1. Sn$_{2}$Au$_{2}$Sb(010) surface (space group Cmc2$_{1}$), 18.8-Å-thick slab: HSE12s electron work function 4.4 eV
2. WNi$_{3}$ (space group Pm$\bar{3}$m): PBEsol V/N 12 Å³/atom
3. CoPt5Ni4 (space group P4/mmm), (110) surface, 5.7 Å film: PBEsol specific surface energy 2.5 J/m^2
4. TaHfB$_{4}$ (space group P6/mmm): r2SCAN+SOC E$_{form}$ -0.9 eV per atom
5. ordered Sc$_{0.8}$Ga$_{0.2}$N(010) surface (space group Immm), 8.9-Å-thick slab: HSE06 calculated direct band gap 1.653 eV
6. ordered Cd$_{0.75}$Hg$_{0.25}$Te (space group Amm2), substitutional Se impurity at the Te site (next to 4 Cd), 1 of 16 replaced: HSE06 (remark: doubtful: it includes the strain energy of another functional's geometry) substitution energy E$_{sub}$ -0.3 eV
7. GaCo$_{6}$Nb$_{4}$Ge (space group P$\bar{6}$m2): PBEsol E$_{form}$ -0.3 eV per atom
8. Na2Ga2GeSe6 (space group Fdd2), neutral Na vacancy, 44-atom cell: DD-RSH-CAM calculated HOMO-LUMO energy gap ΔE$_{HL}$ 1.805 eV, net magnetic moment of the simulation cell (spin only) 1 Bohr magnetons, max. atomic spin moment m$_{s}$ 0.389 Bohr magnetons
9. ordered CdSe$_{0.5}$Te$_{0.5}$(110) surface (space group Pmc2$_{1}$), 11.5-Å-thick slab: r2SCAN ionization energy 5.7 eV
10. AlGa$_{3}$NAs$_{3}$ (space group Pmm2), substitutional Ti impurity at the Ga site (site 3 of 3), 1 of 12 replaced: r2SCAN+D3(BJ) net magnetic moment of the simulation cell (spin only) 1 Bohr magnetons, max. atomic spin moment m$_{s}$ 0.616 Bohr magnetons
11. AlPSiS (space group P3m1), sheet, 3 layers: HLE16 calculated electronic band gap 0.8 eV
12. ReSr$_{2}$BaO$_{6}$ (space group I4/m): MACE-MPA-0 (machine-learned potential) V/N 16 Å³/atom
13. ordered IrRhZnAl$_{0.25}$In$_{0.75}$ (space group P$\bar{4}$3m): MACE-MPA-0 (machine-learned potential) mixing energy relative to IrRhZnAl and IrRhZnIn in the P$\bar{4}$3m structure 33.07 meV/atom, VRH Poisson's ratio 0.322, aggregate compressional wave velocity V$_{P}$ 4.586 km/s, speed of sound (shear waves, polycrystal) 2.350 km/s, Debye temperature derived from elastic moduli 317.1 K
14. Ir$_{3}$Co$_{5}$Ti$_{8}$ (space group I4/mmm): r2SCAN (remark: doubtful: the cell and its end members may not have kept one structure) mixing energy relative to TiIr and TiCo in the P4/mmm structure -44.31 meV/atom
15. Al$_{8}$GaIn$_{3}$As$_{12}$ (space group Cm): DD-r2SCANH calculated electronic band gap 2.1 eV
16. ZnIr$_{2}$Cr(110) surface (space group P4/mmm), 3.8-Å-thick slab: HSE06 calculated electronic band gap 0.0 eV
17. AlB2-type YSi$_{2}$: HSE12+SOC near-Fermi-level density of states (DOS, window half-width ≈ 0.4 eV) 0.450 states/eV per atom
18. CaV2O6 (space group C2/m), S substituting for O (site 1 of 3), 1 in 36: LDA (remark: doubtful: it includes the strain energy of another functional's geometry) substitution energy E$_{sub}$ 3.1 eV
19. Ti$_{2}$MgO$_{5}$ (space group C2/c), substitutional vanadium impurity at the Ti site, 1 of 12 replaced: r2SCAN substitution energy E$_{sub}$ 2.2 eV
20. Ga$_{2}$InPAs$_{2}$ (space group Cm), neutral P on the As site (next to 3 Ga and 1 In), 36-atom supercell, elemental reference states: r2SCAN energy of formation 0.0 eV
21. ferroelectric TaLiO$_{3}$ (space group R3c), substitutional Cu impurity at the Li site, 1 of 14 replaced: HSE06 calculated largest gap near E$_{F}$ 3.281 eV, calculated HOMO-LUMO energy gap ΔE$_{HL}$ 3.281 eV [observed: undoped TaLiO3 (R3c): band gap = 4.7 eV]
22. Ir2CoZn (space group I-4m2), (100) surface, 5.5 Å film: HSE06 net spin moment 0.7 μ_B/atom
23. Ir$_{2}$Nb(001) surface (space group I4$_{1}$/amd), 12.0-Å-thick slab: v2-sregTM near-Fermi-level density of states (DOS, window half-width ≈ 0.2 eV) 0.719 states/eV per atom
24. In$_{2}$NAs (space group Pmc2$_{1}$): WC near-Fermi-level density of states (DOS, window half-width ≈ 0.4 eV) 0.089 states/eV per atom
25. Zr$_{2}$Hf$_{6}$N(111) surface (space group Fm$\bar{3}$m), 15.4-Å-thick slab: PBEsol near-Fermi-level density of states (DOS, window half-width ≈ 0.2 eV) 1.159 states/eV per atom
26. ordered Sc$_{0.375}$Ga$_{0.625}$N (space group I$\bar{4}$m2): DD-RSH-CAM calculated electronic band gap 3.6 eV
27. GaAuSe$_{2}$(101) surface (space group I$\bar{4}$2m), 5.1-Å-thick slab: HSE06 avg. NN distance r$_{NN}$ 2.362 Å, vertical distance between the film's topmost and bottommost nuclei 4.363 Å, minimum interatomic distance 2.289 Å
28. Sn$_{2}$Mg$_{2}$Sr(100) surface (space group P4/nmm), 9.5-Å-thick slab: r2SCAN+rVV10 electron work function 3.5 eV
29. AuScBaTe$_{3}$ (space group Cmcm): r2SCAN (remark: doubtful: it includes the strain energy of another functional's geometry) E$_{form}$ -1.3 eV per atom
30. AgNaF$_{2}$(100) surface (space group C2/m), 10.9-Å-thick slab: HSE06 ionization energy 6.8 eV
31. MgCaSb$_{2}$(100) surface (space group Pmmn), 4.4-Å-thick slab: PBEsol specific surface energy 0.6 J/m^2
32. InAl3As2Sb2 (space group P-4m2), neutral Al vacancy (next to 2 As and 2 Sb), 32-atom cell, from the pure elements: r2SCAN energy of formation 3.4 eV